DFT results

Calculations on the reaction Si-O + NH3 → Si-NH2 + H-O of one molecule with one Si-O bond in non-crystalline ZrSiO$_4$ (at one 1.64 Å bond picked for a low transition state, with the attacked Si bonded to 4 O, and the leaving O to 1 Si and 2 Zr at angles of 100° and 137° to the bond, with the molecule beside it, before it reacts) with r²SCAN+rVV10 (remark: a learned potential made the glass; other bonds change too) yield a distance from the attacked Si to the leaving O of 1.64 Å, a distance from the attacked Si to the molecule's N of 4.42 Å, a distance from the molecule's N to the transferred H of 1.02 Å and a distance from the leaving O to the transferred H of 4.37 Å.

Calculations on a single Si_N substitution 4.3 Å below the (100) surface of TiN with rev-vdW-DF2 (remark: run without spin, though it may be magnetic) yield a height of Si above the clean surface's top atoms of -4.22 Å, a displacement of Si from the lattice site of 0.08 Å, a distance from Si to the nearest Ti of 2.27 Å, a Bader charge of Si of -0.94 e and a largest displacement of a host atom of 0.26 Å.

With HSE06, we obtain for F on O's site next to Mg on Zr's site in monoclinic ZrO2 [P21/c] (charge 0, spin 1/2, on the O site with 3 Zr at a mean 2.09 Å, about C1 symmetry, nucleus: Zr with 7 O at 2.03 to 2.26 Å, 2.2 Å from the atom with the most spin) (remark: this charge is never the stable one; the isotropic part lacks core polarization) an axial ⁹¹Zr hyperfine coupling b (A∥ = a + 2b) of 0.63 MHz.

Calculations on Pd diffusion via vacancies in IrAl [No. 221] (substitutional on the Al site, paired with V_Al) with PBEsol on r²SCAN geometries (remark: not checked against measurements; may not be converged with the cell's size) yield a solute-vacancy binding energy (positive if they attract) of -0.32 eV.

Calculations on the reactant complex of the gas-phase ligand exchange ScH2Cl + SiH4 → ScH3 + SiH3Cl (singlet) with ωB97X-D3(BJ) yield a H-Si Mayer bond order (additional bond between the two reactants) of 0.14 and a total Hirshfeld charge on the first reactant's atoms of -0.17 e.

With optB88-vdW//rev-vdW-DF2, we obtain for Ru(CH$_3$CH(CH$_2$)CH$_3$)Cl$_3$ on Al/Ru-terminated RuAl(110) (remark: the same calculation in rev-vdW-DF2 missed its lab check) a formation energy (against Ru(s), CH4(g), HCl(g) and H2(g)) of -1.03 eV.

With r²SCAN, we obtain for one extra Tl atom in 7% F fluorosilicate glass (SiOF) (charge 0 e, most stable site in each amorphous cell, cell-averaged) (remark: this method missed its lab check; the glass is a bond-switching model) a distance from Tl to its nearest atom of 2.92 Å.

Calculations on a C atom (in C6H7; bonded to H and 2 C, and to Al of the surface; one of 4 alike) of reacted Pt(MeCp)Me3 (split into C3H9Pt (on Al) and C6H7 (on Al)) on clean Al(111) (0.91 nm⁻² coverage) with r²SCAN+rVV10 (remark: other products may be lower) yield a bond length C-H of 1.08 Å, a shortest bond length C-C of 1.41 Å, a longest bond length C-C of 1.42 Å, a bond length C-Al (to the surface) of 2.30 Å and a height above the adsorbate-free surface's top heavy atom of 3.7 Å.

Calculations on an O atom (in C5H7O2; bonded to C, and to 3 La of the surface) of reacted acetylacetone (enol) (split into C5H7O2 (on La) and H (on O)) on clean hexagonal La$_2$O$_3$(0001) (0.83 nm⁻² coverage) with HSE06 ΔSCF on r²SCAN+rVV10 geometries (remark: not checked against measurements; other products may be lower; a little less sure, as it converged slowly) yield a core-level O 1s binding-energy shift (relative to O bonded to C in gaseous Hacac) of -1.08 eV.

With HSE06-D3(BJ)//r²SCAN+rVV10, we obtain for the etch step (*N)2(*NH)SiF + HCl(g) → (*N)2SiClF···*NH2 (HCl adding across the Si-N back bond (to *NH)) on β-Si$_3$N$_4$(0001) terminated with 6.0 NH$_2$/nm² and 6.0 NH/nm² (1.50 nm² slab cell) (remark: not checked against measurements; a proton is already shared or passed in the adsorbed state) an adsorption energy before reaction (negative if bound) of -1.13 eV.

With r²SCAN + T-matrix, we obtain for the Si$_\text{i}$ defect in zinc-blende AlP (net charge +2 e) (remark: not checked against measurements; the defect's scattering is probably a little low; a charged defect's resonance can depend on the cell's size; rough, as an atom is too loosely held to be harmonic) a lowest resonant phonon-scattering frequency (sharp or broad, from the scattering phase shifts) of 1.3 THz.

With r²SCAN, we obtain for the Mg$_\text{Hf}$–W$_\text{Hf}$ center in HfZrO$_4$ [No. 7] (chemically ordered alloy, most stable configuration at every charge state) (remark: the supercell may bias an open shell's anisotropy; not checked against measurements) a lowest principal value of the elastic dipole (positive if it expands the crystal) (charge -2, Fermi level at the valence band top) of -4.6 eV, a middle principal value of the elastic dipole (positive if it expands the crystal) (charge -2, Fermi level at the valence band top) of 1.5 eV and a highest principal value of the elastic dipole (positive if it expands the crystal) (charge -2, Fermi level at the valence band top) of 2.7 eV.